IrFeCaGe₂ (I4̄m2, No. 119) / r²SCAN / D(E) averaged from about 0.2 eV below to about 0.2 eV above EF: 0.528 states/eV per atom / spin polarization near the Fermi level: -9.87 % / max. atomic spin moment ms: 2.789 μB
TaZr₂S₅Te (Cm, No. 8), (001) plane strained biaxially by +1% / r²SCAN / D(E) averaged from about 0.2 eV below to about 0.2 eV above EF: 0.385 states/eV per atom
CoCuLuP₂ (I4̄m2, No. 119) / DFT-LDA / D(E) averaged from about 0.2 eV below to about 0.2 eV above EF: 0.297 states/eV per atom
In2S2Te (R3m), -1.5% uniaxial strain along [0001] / HLE17 / D(E) averaged from about 0.2 eV below to about 0.2 eV above EF: 0.233 states/eV per atom